Crystal, Symmetry, Method, Remark, Energy of mixing from Ba4Mg2P3Cl3 and Sr4Mg2P3Cl3 in the C2/m structure [meV/atom]
Ba3SrMg2P3Cl3, Cm, DFT-r2SCAN, doubtful: it includes the strain energy of another functional's geometry, -7.193